First-principles data

- B-for-Si substitution at an undercoordinated Si site (three Si–N back bonds, one dangling bond) near the interface in SiO2-capped Si3N4, 2.0 Å into the amorphous Si3N4 from interface 1: HSE06 hybrid DFT (remark: one site in one model; shallow levels aren't counted) lowest-formation-energy charge state across the whole amorphous Si3N4 band gap 0.00 e